a free-standing (111) film of 8 cation layers cut from polar orthorhombic (Pca21) Hf0.5Zr0.5O2 (polar axis c, Hf and Zr in alternate planes, with 4 H2O taken up on each face per 45 Å² cell) was studied in r2SCAN+rVV10 (remark: not checked against measurements), where its polar displacement at the film center normalized to the bulk value (along the bulk polar direction) equals 75 %, its abs. IP polar displacement, cations vs. anions, film center equals 0.222 angstrom and its surface-normal component of the polar displacement at mid-thickness (cations vs. anions, toward the positive face) equals 0.058 angstrom. Within r2SCAN+rVV10, a free-standing (101) film of 8 cation layers cut from polar orthorhombic (Pca21) ZrO2 (polar axis c, bare) (remark: not checked against measurements; it may have no barrier to the lower form; only metastable) is found to have a polar displacement at the film center normalized to the bulk value (along the bulk polar direction) of 76 %, an abs. IP polar displacement, cations vs. anions, film center of 0.251 angstrom and a surface-normal component of the polar displacement at mid-thickness (cations vs. anions, toward the positive face) of 0.072 angstrom. Within r2SCAN+rVV10, an isolated slab with 8 metal-atom layers built from bulk ferroelectric Pca21 HfO2 in the (111) orientation (polar axis c, with 1 × (F⁻ added on the positive face and O replaced by F on the negative face) per 45 Å² cell) (remark: not checked against measurements) is found to have a polar displacement at the film center normalized to the bulk value (along the bulk polar direction) of 102 %, an abs. IP polar displacement, cations vs. anions, film center of 0.233 angstrom and a surface-normal component of the polar displacement at mid-thickness (cations vs. anions, toward the positive face) of 0.180 angstrom. Within r2SCAN+rVV10, a free-standing wurtzite (P6_3mc) AlN(0001) slab with 10 cation layers (2×2 cell, with 3 × (F⁻ added on the positive face and H⁺ added on the negative face) per 33 Å² cell) (remark: not checked against measurements) is found to have a polar displacement at the film center normalized to the bulk value (along the bulk polar direction) of 104 %, an abs. IP polar displacement, cations vs. anions, film center of 0.000 angstrom and a surface-normal component of the polar displacement at mid-thickness (cations vs. anions, toward the positive face) of 0.613 angstrom. Within r2SCAN+rVV10, a free-standing wurtzite (P6_3mc) ZnO(0001) slab with 4 cation layers (2×2 cell, with 2 × (OH⁻ added on the positive face and H⁺ added on the negative face) per 36 Å² cell) (remark: not checked against measurements) is found to have a polar displacement at the film center normalized to the bulk value (along the bulk polar direction) of 103 %, an abs. IP polar displacement, cations vs. anions, film center of 0.014 angstrom and a surface-normal component of the polar displacement at mid-thickness (cations vs. anions, toward the positive face) of 0.643 angstrom. a free-standing wurtzite (P6_3mc) GaN(11-20) slab with 10 cation layers (with 1 H2O taken up on each face per 29 Å² cell) was studied in r2SCAN+rVV10 (remark: not checked against measurements), where its polar displacement at the film center normalized to the bulk value (along the bulk polar direction) equals 100 %, its abs. IP polar displacement, cations vs. anions, film center equals 0.640 angstrom and its magnitude of the relative cation–anion displacement along the surface normal in the middle of the slab equals 0.000 angstrom.